Compound, Symmetry, System, Functional, Remark, Result
bare W(110) slab, -, "reaction Mo(cht)(CO)3 → C10H7MoO3* + H* (by C-H scission; Mo(cht)(CO)3 = tricarbonyl(cycloheptatriene)molybdenum), 1.13 nm² surface unit cell, gas-phase pressure of 10 Pa", transition-state theory on r2SCAN+rVV10, this method missed its lab check on sticking probabilities, log10 of the reverse rate constant in s⁻¹ (250 °C) 2.3; log10 of the reaction probability per collision (250 °C) 0.0
the gas-phase reaction PH2(tBu) + NH3 → PH2(NH2) + isobutane, -, -, ωB97M-V//PBE0-D3(BJ), not checked against measurements, reaction enthalpy at 298 K 0.3 kJ/mol; Gibbs energy of reaction at 298 K and 1 bar -5 kJ/mol; Gibbs energy of reaction at 500 K and 1 bar -8 kJ/mol; Gibbs energy of reaction at 700 K and 1 bar -11 kJ/mol
extra Cu atom in OSG (SiCOH) with a CH3:Si ratio of 1:3, -, "q = +2 e, Fermi level in mid-gap, arithmetic mean over the global-minimum sites of the cells", DD-PBE0 on r2SCAN geometries, not checked against measurements; the glass is a bond-switching model, solution energy (against a free Cu atom) 0.55 eV
amorphous In-Ga-Zn-O (In:Ga:Zn = 4:1:1), -, "In atom (bonded to 6 O; 3.92 Å from the defect) at interstitial H (charge +1; as a hydroxyl; nearest metals Zn at 2.2 Å, Zn at 2.3 Å, In at 2.7 Å, In at 2.7 Å and In at 2.8 Å)", HSE06 on r2SCAN geometries, "such values missed their lab check, which had only other elements; a learned potential made the glass; includes a lasting rearrangement of the glass; the sign means little, as η is near 1", quadrupole coupling C_Q of ¹¹⁵In 177 MHz
As in place of one Si atom 5.4 Å below the Sc-terminated ScSi(010) surface, -, axes c < a < b, rev-vdW-DF2, this method missed its lab check on pure metals, "substitution energy (As taken from gaseous AsH3 minus 3/2 H2, Si returned to solid Si) -1.14 eV"
Mo, -, "Mo vacancy, ground-state configuration along the migration path", RPBE, the same calculation in PBEsol missed its lab check, isotropic principal value of the elastic dipole (positive if it expands the crystal) -8.7 eV
[1-10] asymmetric tilt grain boundary Σ11 (554)//(-1-18) of fcc aluminum, -, -, r2SCAN, not checked against measurements, work of separation 1.63 J/m²
bare Cu(111) slab, -, "reaction HfCp(NMe2)3 → C11H22HfN3* + H* (by C-H scission; HfCp(NMe2)3 = (cyclopentadienyl)tris(dimethylamido)hafnium), in-plane cell area 0.88 nm²", RPBE//r2SCAN+rVV10, r2SCAN+rVV10 missed its lab check on barriers; crowded by its periodic images, activation barrier (from the adsorbed state) -0.82 eV
non-crystalline HfO2 with 6.7 surface OH groups per square nanometer, -, "reaction Hf(NEtMe)4 → HfC12H32N4(H)* (in which the surface's O-H bond parts, with what it took from the surface in brackets; Hf(NEtMe)4 = tetrakis(ethylmethylamido)hafnium) at a full inhibitor layer of bis(dimethylamino)dimethylsilane (bound by SiMe2(NMe2)2 + H* → SiC4H12N* + C2H7N; 1.7 per nm²), less one molecule per cell,, in-plane cell area 1.19 nm²", rev-vdW-DF2//r2SCAN+rVV10, "not checked against measurements; a product has no bond to the surface, and might desorb; one patch of a glass that a learned potential made", reaction energy (from the separated reactants to the adsorbed products) -1.30 eV
amorphous In-Ga-Zn-O (In:Ga:Zn = 2:2:1), -, "O atom (bonded to 2 In and 1 Ga at 1.81 to 2.13 Å), pristine, quenched model 4", r2SCAN with semicore states, such values missed their lab check; a learned potential made the glass, quadrupole coupling C_Q of ¹⁷O 4.94 MHz
fully passivated Si(100)-2×1 with one NH2 on each dimer atom along one side of the row and one H on each along the other, -, "gain peak (mostly the antisymmetric N-H stretch of weakly hydrogen-bonded NH2 bonded to Si) in the infrared difference spectrum (after less before, reacting groups only, field normal to the surface, 20 cm-1 line width) of the step N-H* + SiMe3(NMe2) → N-SiMe3* + HNMe2, 1.2 nm² per periodic cell", r2SCAN+rVV10, the product may have lower forms, harmonic wavenumber 3576 cm-1
Al7 In1 N8, Cm, "substitutional Ta on the In site, chemically ordered alloy", DD-RSH-CAM, -, emission width at 300 K (hole capture at charge +1) 0.64 eV
dissociative electron attachment to gas-phase CFCl3 yielding CFCl2⁻ + Cl, -, -, ωB97M-V//ωB97X-D3(BJ), not checked against measurements, thermochemical threshold energy at 0 K 1.17 eV
two H at a single O vacancy site in amorphous In Ga oxide with In and Ga in the atomic ratio 1:2, -, mean across sites, HSE06 + transition-state theory with r2SCAN prefactors, a learned potential made the glass; not checked against measurements, "log10 of the lowest-barrier hop's rate per second (charge 0, H moves among the metals, at 100 °C) 1.3; log10 of the lowest-barrier hop's rate per second (charge 0, H moves among the metals, at 250 °C) 4.7; log10 of the lowest-barrier hop's rate per second (charge 0, H moves among the metals, at 400 °C) 6.6"
non-crystalline SiO2 with 4.1 surface OH groups per square nanometer, -, "reaction O-H* + PCl3 → O-PCl2* + HCl, in-plane cell area 1.45 nm²", r2SCAN+rVV10, one patch of a glass that a learned potential made; the slab has a lower form, length of the new P-O bond in the product 1.63 Å; length of the new H-O bond in the product 0.96 Å
O vacancy in the vicinity of the a-InGa3Zn2O8/a-HfO2 interface, -, "a-InGa3Zn2O8 side, 4.1 Å from interface 1, local coordination 1 Ga + 2 In", HSE06, one site in one model; this method missed its lab check, isotropic In-115 hyperfine coupling of the atom with the most spin (charge state +1) 3414.7 MHz
"Ge-doped InGaZnO4 (R3m, 25% of Zn sites substituted, 3.1×10²¹ cm⁻³)", -, "gallium and zinc occupying different crystal layers, neutral dopant superlattice, r2SCAN cell parameters of the undoped host, SOC excluded", HSE06 on r2SCAN geometries, this method missed its lab check, optical effective mass along c (undoped host with as many electrons in rigid bands) 1.05 m_e; optical effective mass perpendicular to c (undoped host with as many electrons in rigid bands) 0.673 m_e
Er-doped α-PbO2-type TiO2 (2 Er_Ti + 1 V_O per 12 f.u.), -, "relaxed to zero stress, lowest-energy configuration sampled, SG P1", r2SCAN+rVV10, not checked against measurements; the α-PbO2-type cell is partly reconstructed; the α-PbO2-type cell's phonons weren't tested, shortest lattice constant 4.640 Å; middle lattice constant 5.018 Å; longest lattice constant 5.561 Å; volume per formula unit 32.33 Å³; largest displacement from an ideal site 0.67 Å
"(Y,Ge):ZrO2, tetragonal P42/nmc, 12.5% Y plus 6.25% Ge cation-site substitution with compensating vacancies on 3.12% of O sites", -, "fully relaxed Zr26Y4Ge2O62 supercell, one special quasi-random structure", HSE06, "the same calculation in r2SCAN+rVV10 missed its lab check; the tetragonal cell is distorted, and is tetragonal only on average", mean static permittivity (at fixed strain) 32.6; lowest principal static permittivity (at fixed strain) 27.6; middle principal static permittivity (at fixed strain) 34.5; highest principal static permittivity (at fixed strain) 35.7
"freestanding (11-20)-oriented α-Al2O3 (corundum structure, R-3c) film 6 cation layers thick", -, "indexed in a 4.8 × 4.8 × 13.0 Å basis, double-sided HCl adsorption, 2 per side per 36 Å² cell", one-shot HSE06 on r2SCAN+rVV10 orbitals and geometries, not checked against measurements; sensitive to the arrangement of H; the k-mesh can miss a band edge, ionisation energy (mean of both faces) 8.54 eV; electron affinity (mean of both faces) 2.13 eV; calculated band gap (counting any surface states) 6.40 eV
Ge, -, "substitutional Cd, N_defect = 1e20 cm^-3, charge state -2, free-carrier scattering omitted", PBEsol (partly with r2SCAN force constants) + T-matrix and Boltzmann transport, the same calculation in r2SCAN missed its lab check on dopants that give free carriers; the host's gap nearly or wholly closes in this functional; sensitive to a small gap between the defect's levels, mean phonon-defect scattering rate from the force-constant change alone (0.5 THz) 0.081 ns⁻¹; mean phonon-defect scattering rate from the force-constant change alone (1 THz) 1.8 ns⁻¹; mean phonon-defect scattering rate from the force-constant change alone (1.5 THz) 79 ns⁻¹; mean phonon-defect scattering rate from the force-constant change alone (2 THz) 100 ns⁻¹; mean phonon-defect scattering rate from the force-constant change alone (3 THz) 56 ns⁻¹; mean phonon-defect scattering rate from the force-constant change alone (4 THz) 2.8 ns⁻¹
perovskite SrTiO3 with 1 La for Sr and 1 Al for Ti in 4 formula units, -, "lowest arrangement found, (001) film at +2% biaxial strain, space group P1", LDA, not checked against measurements; for one orientation of the dopants; its symmetry isn't settled, calculated band gap 1.95 eV
monoclinic (P21/c) HfO2 with Pr on 6.25% of the cation sites and compensating vacancies on 1.56% of the O sites, -, "stress-free, one quasi-random Hf30Pr2O63 cell", r2SCAN+rVV10, -, mean Born effective charge of Pr 4.16 e; mean Born effective charge of Hf 5.11 e; mean Born effective charge of O -2.57 e
low-density a-InGaZnO4 model with ρ = 5.24 g·cm⁻³, -, "Zn atom (bonded to 4 O; to 3 O without the defect; 3.75 Å from the defect) at interstitial H (charge -1; as H on metal; nearest metals Ga at 1.5 Å, Ga at 2.8 Å, Zn at 3.0 Å, Ga at 3.1 Å and Zn at 3.7 Å)", r2SCAN, such values missed their lab check; a learned potential made the glass; usually not the lowest form at this charge, quadrupole coupling C_Q of ⁶⁷Zn 47.9 MHz; field-gradient asymmetry η 0.26